Simulation summary

crystal & space group & functional & elongation of the equilibrium morphology & equilibrium morphology flatness & mean specific surface energy of the Wulff polyhedron [J/m²] & energy of formation for a particle 5 nanometres in size [eV/atom] & sphericity Ψ of the equilibrium particle shape \\
\hline
Nb2Co3Ge & P63/mmc & r²SCAN+rVV10 & 1 & 1.05 & 2.731 & 0.025 & 0.98 \\